DFT results

| compound | case | method | remark | result |
|---|---|---|---|---|
| elementary step AlHF2* → AlF2* + H* at the Al/Co-terminated (110) surface of CoAl | - | harmonic transition-state theory on r2SCAN+rVV10//rev-vdW-DF2 | the same calculation in rev-vdW-DF2 missed its lab check on barriers; the slab's lower magnetic state isn't used | log10 of the backward rate constant in s⁻¹ (300 °C, per site at unit coverages) 12.7; log10 of the reaction probability per collision from the gas (300 °C) 0.0 |
| Mo(CH3)F5* + H* → MoF5* + CH4* step on the (110) surface of Mo | - | harmonic transition-state theory on r2SCAN+rVV10//rev-vdW-DF2 | the same calculation in rev-vdW-DF2 missed its lab check on barriers; only an estimate, as no saddle converged; a reactant or product has no intact minimum | log10 of the backward rate constant in s⁻¹ (300 °C, per site at unit coverages) -2.8 |
| formation of Al(N(CH3)2)3Cl* and Ti(CH3)Cl2* from Al(N(CH3)2)3* and Ti(CH3)Cl3* on the Al termination of γ-TiAl(110) | - | harmonic transition-state theory on r2SCAN+rVV10//rev-vdW-DF2 | the same calculation in rev-vdW-DF2 missed its lab check on barriers; the energy of spin polarization is rev-vdW-DF2's; the slab's lower magnetic state isn't used | log10 of the backward rate constant in s⁻¹ (300 °C, per site at unit coverages) 6.4 |
| dissociation of adsorbed SiHCl3 into adsorbed SiCl3 and H on O-covered, Si-terminated tetragonal MoSi2(112) (12.1 O nm⁻²) | simulation cell of 1.24 nm² in the surface plane | harmonic transition-state theory on optB88-vdW//rev-vdW-DF2 | the same calculation in rev-vdW-DF2 missed its lab check on clean surfaces' barriers; the surface itself rearranges; the layer rearranges into a lower form than its reference; the layer has a lower arrangement that the search missed; may include a further rebuilding of the surface; only an estimate, as no saddle converged | log10 of the backward rate constant in s⁻¹ (300 °C, per site at unit coverages) 1.9 |
| *SiBr3Cl → *SiBr3 + *Cl on NbSi2(10-12) (Si-terminated) | - | harmonic transition-state theory on RPBE//rev-vdW-DF2 | the path may rise further; only an estimate, as no saddle converged | log10 of the backward rate constant in s⁻¹ (300 °C, per site at unit coverages) -0.5; log10 of the reaction probability per collision from the gas (300 °C) -12.9 |
| SiFI3(a) → SiFI2(a) + I(a) on the Si-terminated (112) face of the tetragonal polymorph of WSi2 | - | harmonic transition-state theory on RPBE//rev-vdW-DF2 | the surface itself rearranges; the saddle is mainly another motion than the bond's breaking | log10 of the backward rate constant in s⁻¹ (300 °C, per site at unit coverages) -4.1 |
| reaction of adsorbed CpTiCl3 with adsorbed Al(CH3)2Cl to give adsorbed CpTiCl2 and Al(CH3)2Cl2 on Al3Ti(110) with Al termination | - | harmonic transition-state theory on rev-vdW-DF2 | this method missed its lab check on barriers; only an estimate, as no saddle converged | log10 of the backward rate constant in s⁻¹ (300 °C, per site at unit coverages) 3.7 |
| scission of surface-bound Co(CH2CHCH2)(CO)2 into surface-bound Co(CH2CHCH2)(CO) and CO on Co(0001) | - | harmonic transition-state theory on r2SCAN+rVV10//rev-vdW-DF2 | the same calculation in rev-vdW-DF2 missed its lab check on barriers; the saddle has no imaginary mode on a rigid slab; its magnetic state may differ from rev-vdW-DF2's | log10 of the backward rate constant in s⁻¹ (300 °C, per site at unit coverages) 10.6 |
| reaction CuCl* + Al* → AlCl* + Cu* on Al-terminated θ-CuAl2(001) | - | harmonic transition-state theory on rev-vdW-DF2 | this method missed its lab check on barriers; the surface itself rearranges; the saddle is only one stage's, and another may be higher; DFT didn't follow the whole path | log10 of the backward rate constant in s⁻¹ (300 °C, per site at unit coverages) 10.4 |
| NH3* + F* → NH2* + HF* step on the (211) surface of Ir | - | harmonic transition-state theory on optB88-vdW//rev-vdW-DF2 | the same calculation in rev-vdW-DF2 missed its lab check on barriers | log10 of the backward rate constant in s⁻¹ (300 °C, per site at unit coverages) 7.5 |
| elementary step CH2C(O)CHC(CH2)O* → CH2CCHC(CH2)O* + O* on the Si-terminated (011) surface of PtSi (axes b < a < c) | - | harmonic transition-state theory on optB88-vdW//rev-vdW-DF2 | the same calculation in rev-vdW-DF2 missed its lab check on barriers; the surface itself rearranges; the barrier may be too low, as DFT didn't follow the whole path | log10 of the backward rate constant in s⁻¹ (300 °C, per site at unit coverages) 4.0 |
| Al(C2H5)3(ads) → Al(C2H5)2(ads) + C2H5(ads) on mixed-terminated (Al/Ir) IrAl(110) | - | harmonic transition-state theory on rev-vdW-DF2 | this method missed its lab check on barriers; it probably has a faster way to split; no saddle, as the path falls straight to the products | log10 of the backward rate constant in s⁻¹ (300 °C, per site at unit coverages) 8.6; log10 of the reaction probability per collision from the gas (300 °C) 0.0 |
| the reaction SiH4* → SiH3* + H* on Rh(111) precovered with 4.0 Cl per nm² | 1.01 nm² cell | harmonic transition-state theory on RPBE//rev-vdW-DF2 | an adsorbed state may be short-lived; no saddle was found on the path; further bonds break past the saddle | log10 of the backward rate constant in s⁻¹ (300 °C, per site at unit coverages) 1.0 |
| the reaction SiI3CH3* → SiI2CH3* + I* on Si-terminated TaSi2(10-12) | - | harmonic transition-state theory on RPBE//rev-vdW-DF2 | the surface itself rearranges | log10 of the backward rate constant in s⁻¹ (300 °C, per site at unit coverages) 1.4 |
| reaction of surface-bound Mo(NH2)(OH) with one hydrogen adatom that leaves Mo(NH2) and H2O adsorbed on the Mo/N-terminated (001) face of beta-phase Mo2N | - | harmonic transition-state theory on rev-vdW-DF2 | this method missed its lab check on barriers; a much lower path may exist | log10 of the backward rate constant in s⁻¹ (300 °C, per site at unit coverages) 8.2 |
| formation of Hhfac* and NH2* from hfac* and NH3* on Cu(111) | Hhfac: hexafluoroacetylacetone (enol), hfac: hexafluoroacetylacetonate | harmonic transition-state theory on RPBE//rev-vdW-DF2 | - | log10 of the backward rate constant in s⁻¹ (300 °C, per site at unit coverages) 10.2 |
| the reaction NH3* + O* → NH2* + OH* on Si-terminated MnP-type RhSi(011) (axes b < a < c) | - | harmonic transition-state theory on rev-vdW-DF2 | this method missed its lab check on barriers | log10 of the backward rate constant in s⁻¹ (300 °C, per site at unit coverages) 2.6 |
| surface step SiI3OC(CH3)(CHC(CH3)(O))* → SiI2OC(CH3)(CHC(CH3)(O))* + I* on the Ni/Si-terminated NiSi(111) surface | - | harmonic transition-state theory on RPBE//rev-vdW-DF2 | the barrier may be too low, as DFT didn't follow the whole path | log10 of the backward rate constant in s⁻¹ (300 °C, per site at unit coverages) -3.3; log10 of the reaction probability per collision from the gas (300 °C) -7.5 |
| *CH3NCH → *CH2NCH + *H on NiSi2(111) (Si-terminated) | - | harmonic transition-state theory on RPBE//rev-vdW-DF2 | the surface itself rearranges | log10 of the backward rate constant in s⁻¹ (300 °C, per site at unit coverages) 7.2 |
| SiCl3I_ad → SiCl2I_ad + Cl_ad on TiSi2(021) (C49 phase, Si termination, axes b > c > a) | - | harmonic transition-state theory on r2SCAN+rVV10//rev-vdW-DF2 | the same calculation in rev-vdW-DF2 missed its lab check on barriers; the surface itself rearranges; a bond is so stretched that an adsorbate may be little more than its pieces | log10 of the backward rate constant in s⁻¹ (300 °C, per site at unit coverages) -5.4 |
| dissociation of adsorbed CH2CH to adsorbed C2H2 and H on Sc/Si-terminated ScSi(010) (unit cell with c < a < b) | - | harmonic transition-state theory on RPBE//rev-vdW-DF2 | the program warned about an electronic state | log10 of the backward rate constant in s⁻¹ (300 °C, per site at unit coverages) 3.9 |
| reaction Al(CH3)3* + RuCl2(CO)3* → Al(CH3)3Cl* + RuCl(CO)3* on the Al-terminated RuAl(100) surface | - | harmonic transition-state theory on RPBE//rev-vdW-DF2 | an adsorbate has partly split; no saddle, as the path falls straight to the products | log10 of the backward rate constant in s⁻¹ (300 °C, per site at unit coverages) 8.9 |
| SiI2CH3* → CH3* + SiI2* on the Si-terminated TiSi(210) surface (b < c < a) | - | harmonic transition-state theory on r2SCAN+rVV10//rev-vdW-DF2 | the same calculation in rev-vdW-DF2 missed its lab check on barriers; a bond is so stretched that an adsorbate may be little more than its pieces; further bonds break past the saddle | log10 of the backward rate constant in s⁻¹ (300 °C, per site at unit coverages) 1.2 |
| reaction B2* → 2 B* on Ni-terminated δ-Ni2Si(100) (axes b < a < c) | - | harmonic transition-state theory on RPBE//rev-vdW-DF2 | the saddle has no imaginary mode on a rigid slab; the surface itself rearranges; a lower minimum than the products' lies just after the saddle | log10 of the backward rate constant in s⁻¹ (300 °C, per site at unit coverages) 12.5 |
| the reaction TiNI2* + H* → TiNI* + HI* on N/Ti-terminated TiN(100) | - | harmonic transition-state theory on RPBE//rev-vdW-DF2 | a lower minimum than the products' lies just after the saddle; only an estimate, as no saddle converged | log10 of the backward rate constant in s⁻¹ (300 °C, per site at unit coverages) 12.5 |
| H2* → 2 H* on Cp-precovered Ru(0001) (2.5 Cp/nm²) | simulation cell of 1.59 nm² in the surface plane | harmonic transition-state theory on rev-vdW-DF2 | this method missed its lab check on clean surfaces' barriers | log10 of the backward rate constant in s⁻¹ (300 °C, per site at unit coverages) 4.2; log10 of the reaction probability per collision from the gas (300 °C, if the layer doesn't block it) 0.0 |
| decomposition of the HI adsorbate to H and I adatoms on mixed Hf/N-terminated HfN(100) | - | harmonic transition-state theory on rev-vdW-DF2 | this method missed its lab check on barriers; the program warned about an electronic state; probably too high; no saddle, as the path falls straight to the products; a reactant or product has no intact minimum | log10 of the backward rate constant in s⁻¹ (300 °C, per site at unit coverages) -6.4 |
| the reaction AlFI3* → AlI3* + F* on Al/Rh-terminated RhAl(110) | - | harmonic transition-state theory on RPBE//rev-vdW-DF2 | only an estimate, as no saddle converged; further bonds break past the saddle | log10 of the backward rate constant in s⁻¹ (300 °C, per site at unit coverages) 9.4 |
| the reaction SiCl3OC(CH3)(CHC(CH3)(O))* → SiCl2OC(CH3)(CHC(CH3)(O))* + Cl* on Si-terminated CoSi2(111) | - | harmonic transition-state theory on optB88-vdW//rev-vdW-DF2 | the same calculation in rev-vdW-DF2 missed its lab check on barriers | log10 of the backward rate constant in s⁻¹ (300 °C, per site at unit coverages) -2.6; log10 of the reaction probability per collision from the gas (300 °C) -5.3 |
| the reaction HCOOH* + F* → HCOO* + HF* on W(110) | - | harmonic transition-state theory on rev-vdW-DF2 | this method missed its lab check on barriers; a lower minimum than the products' lies just after the saddle | log10 of the backward rate constant in s⁻¹ (300 °C, per site at unit coverages) 13.1 |